DFT results

Formula; Symmetry; System; Functional; Remark; Result; experiment
AlScGa2O6; R-3; -; WC; doubtful; hole mass (harmonic mean over directions) 2.422 m_e; -
In2GaAlSe6; -; sheet, +3% biaxial strain in its plane; DFT-PBEsol; -; "hole mass (harmonic mean over directions) 0.522 m_e; energy relative to the unstrained cell 7.811 meV/atom; mean in-plane stress, positive in tension 0.972 N/m"; -
Rb12IClBr10; C2/m; at 1.5 GPa; DFT-PBEsol; doubtful; hole mass (harmonic mean over directions) 1.097 m_e; -
AgKCl2; P-3m1; -; DFT-PBEsol; -; hole mass (harmonic mean over directions) 1.373 m_e; -
vacancy-ordered double perovskite Cs2SnCl6; Fm-3m; -; PBEsol+D3(BJ); doubtful; hole mass (harmonic mean over directions) 1.681 m_e; -
Li3Na2F5; I4/mmm; (001)-plane biaxial strain: +3%, cell clamped out of plane; PW91; doubtful; hole mass (harmonic mean over directions) 3.485 m_e; -
Mg3CdO4; Cm; -; DFT-PBEsol; -; hole mass (harmonic mean over directions) 1.101 m_e; -
GaAl3O6; R3; -; MS2; -; hole mass (harmonic mean over directions) 1.798 m_e; -
HgZnSSe; R3m; -; PW91; -; hole mass (harmonic mean over directions) 0.109 m_e; -
SnZrO4; Pc; -; DFT-PBEsol; -; hole mass (harmonic mean over directions) 2.332 m_e; -
Al4SbAs3; P-43m; under uniaxial strain of +1.5% in the [001] direction; SCAN; -; hole mass (harmonic mean over directions) 0.214 m_e; -
MgCdZn2O4; Pm; +3% biaxial strain in the (100) plane; DFT-PBE; doubtful; hole mass (harmonic mean over directions) 0.549 m_e; -
CuAu-ordered Ga2AsP; -; biaxially strained by -3% in the (001) plane; DFT-PBEsol; -; "hole mass (harmonic mean over directions) 0.152 m_e; energy relative to the unstrained cell 16.80 meV/atom; mean in-plane stress, positive in tension -4.267 GPa"; -
Ta2O5; Cmmm; +2% biaxial strain in the (100) plane, other dimensions held; DFT-PBEsol; doubtful; hole mass (harmonic mean over directions) 2.291 m_e; -
rutile MgF2; P42/mnm; -; PW91; -; hole mass (harmonic mean over directions) 3.211 m_e; -
MgGeSn2N4; C2; -; PBE+D3; -; hole mass (harmonic mean over directions) 0.805 m_e; -
Cd2HfTiO6; R3; -; DFT-PBE; -; hole mass (harmonic mean over directions) 1.504 m_e; -
GeSi15; Amm2; -; optB88-vdW; -; hole mass (harmonic mean over directions) 0.223 m_e; -
Al3GaIn2N6; P31m; ε = +2.4% along [0001], all other strain components zero; DFT-PBE; -; "hole mass (harmonic mean over directions) 0.428 m_e; energy relative to the unstrained cell 6.964 meV/atom; uniaxial stress, positive in tension 7.497 GPa"; -
SnCdO2; P4/nmm; under an applied pressure of 0.5 GPa; optB88-vdW; -; hole mass (harmonic mean over directions) 0.901 m_e; -
GaScMg3O6; R3m; [1-100]–[0001] shear strain: +2.25%; DFT-PBEsol; -; "hole mass (harmonic mean over directions) 1.211 m_e; energy relative to the unstrained cell 1.019 meV/atom; shear stress 1.251 GPa"; -
Ge3Si3N8; C2; biaxially strained by +2% in the (010) plane; DFT (LDA); doubtful; hole mass (harmonic mean over directions) 1.429 m_e; -
Sn3GeSe4; Pm; +1% biaxial strain in the (001) plane, other dimensions held; optB88-vdW; -; "hole mass (harmonic mean over directions) 0.433 m_e; energy relative to the unstrained cell 1.433 meV/atom; mean in-plane stress, positive in tension 0.792 GPa"; -
AlScYN3; Imm2; -; WC; -; hole mass (harmonic mean over directions) 0.417 m_e; -
Na3OCl; Pm-3m; -; PBEsol+D3(BJ); -; hole mass (harmonic mean over directions) 1.582 m_e; -
ZrSiO4; P321; same cell size and shape as GeSiO4; DFT-r2SCAN; -; hole mass (harmonic mean over directions) 3.947 m_e; -
OII-HfO2; -; under an applied pressure of 1.5 GPa; DFT-PBEsol; -; hole mass (harmonic mean over directions) 1.003 m_e; -
Sc2Ge2Te5; P-3m1; biaxially strained by -1% in the (11-20) plane; rev-vdW-DF2; doubtful; hole mass (harmonic mean over directions) 0.772 m_e; -
Sn4SSe2Te; Pm; -; PW91; -; hole mass (harmonic mean over directions) 0.437 m_e; -
pyrophanite (TiMnO3); -; under uniaxial strain of +2% in the [0001] direction; SCAN; -; "hole mass (harmonic mean over directions) 2.463 m_e; largest spin moment on one atom 4.414 μB"; unstrained TiMnO3 (trigonal, R-3): ordered moment = 4.55 μB (for Mn, 4.2 K)
w-BN; P63mc; +0.75% biaxial strain in the (0001) plane; DFT-PBE; -; "hole mass (harmonic mean over directions) 0.698 m_e; energy relative to the unstrained cell 2.078 meV/atom; mean in-plane stress, positive in tension 7.558 GPa"; -
InScYN3; Imm2; -; DFT (LDA); doubtful; hole mass (harmonic mean over directions) 0.614 m_e; -